- gaseous PdMe, name: methylpalladium: CCSD(T)//ωB97X-D3(BJ) (remark: not checked against measurements) vertical ionization energy 7.94 eV, IE_ad 7.86 eV, VEA 1.23 eV, adiabatic electron affinity 1.26 eV, VDE of the anion 1.24 eV
- bare Si(001)-2×1, gain peak (mostly the antisymmetric stretch of H bonded to two Si) in the infrared difference spectrum (after less before, reacting groups only, field normal to the surface, 20 cm-1 line width) of the step Si2H6(g) → Si2H5* + H* (at the two atoms of one dimer (bare Si and bare Si)), cell area 2.4 nm²: r2SCAN+rVV10 (remark: the product may have lower forms) ω_harm 1786 cm^-1
- clean amorphous InGaZnO4, surface Ga atom (bonded to 4 O, and to Cl of the adsorbate; 1.9 Å below the adsorbate-free surface's top heavy atom) beside intact adsorbed BCl3, surface concentration Γ = 0.86 nm⁻²: PBEsol ΔSCF on r2SCAN+rVV10 geometries (remark: its lab check passed, but had no case like this; one small patch, and a learned potential made the glass; partly dissociated, with a bond stretched by over 18%; its calibration, in a metal, may not carry over; at best metastable, as a reacted form is lower) gallium 2p3/2 ionisation energy referred to the adsorbate-free surface's vacuum level after calibration against a single measured line 1123.33 eV
- atomic F adsorbed on Mo(110) precovered with 6.2 I per nm², 1.12 nm² cell: optB88-vdW//rev-vdW-DF2 (remark: the same calculation in rev-vdW-DF2 missed its lab check on clean surfaces) chemisorption or physisorption energy (negative if bound) -4.89 eV, E_ads − E_ads(clean surface), positive if weaker 0.29 eV
- amorphous SiO2 with 4.1 OH per nm², surface O atom (bonded to Si, and to In of the adsorbate; 1.6 Å below the adsorbate-free surface's top heavy atom) beside the adsorbed product of the step O-H* + (O)2InMe* → (O)3In* + CH4 (earlier: InMe3 binds at O-H and loses Me as CH4, then the grafted group loses Me as CH4 to another O-H), coverage 0.69 per nm²: r2SCAN on r2SCAN+rVV10 geometries (remark: one small patch, and a learned potential made the glass; the surface is metastable, as it has a lower form; the product may have lower forms) net Bader charge of the oxygen atom in the ground state -1.47 e, q_Bader(O) with the core hole (hole charge included) -0.84 e
- amorphous Al2O3, one Ar atom, at one cell's bottleneck, in a ring of 5 Al and 5 O atoms, centred 1.87 Å from the nearest atom of the undisturbed glass, closest contact Ar to O 2.41 Å: transition-state theory on r2SCAN+rVV10 (remark: not checked against measurements; a learned potential made the glass; bonds of the glass change; uncertain by an order of magnitude or more; a real film may be far more permeable) log10(P in mol/m/s/Pa) for the given cell, dilute-gas regime, 25 °C -100.9, log10(P in mol/m/s/Pa) for the given cell, dilute-gas regime, 200 °C -68.7, log10(P in mol/m/s/Pa) for the given cell, dilute-gas regime, 400 °C -52.5
- surface reaction CH3NCH2* + O* ⟶ CH3NCH* + OH* on the Cu(111) slab: harmonic transition-state theory on optB88-vdW//rev-vdW-DF2 (remark: the same calculation in rev-vdW-DF2 missed its lab check on barriers) log10 of the reverse rate constant in s⁻¹ at 300 °C, per site at unit coverages 5.0
- clean (0001) surface of ruthenium, reaction Ru(EtCp)2 → C14H17Ru* + H* (by C-H scission; Ru(EtCp)2 = bis(ethylcyclopentadienyl)ruthenium) at a full inhibitor layer of aniline (bound by aniline → C6H6N* + ½ H2; 1.9 per nm²), less one molecule per cell,, 1.57 nm² supercell, gas pressure 10 Pa: transition-state theory on rev-vdW-DF2//r2SCAN+rVV10 (remark: not checked against measurements; assumes that the H is carried off; with estimated vibrations) log10 of the site-normalised net rate (s⁻¹) at 150 °C, parallel reactions not considered 4.2, log10 of the site-normalised net rate (s⁻¹) at 250 °C, parallel reactions not considered 4.1, log10 of the site-normalised net rate (s⁻¹) at 350 °C, parallel reactions not considered 4.1